## BaCuO5Ru in P-1
r2SCAN results
V/N: 12.9 Å^3/atom

## La4Ni in I4/m
r2SCAN results
V/N: 31.9 Å^3/atom

## AuPtZn4 in C2/m
r2SCAN results
V/N: 14.6 Å^3/atom

## B2GaNiO6 in P-1
r2SCAN+U results
V/N: 8.5 Å^3/atom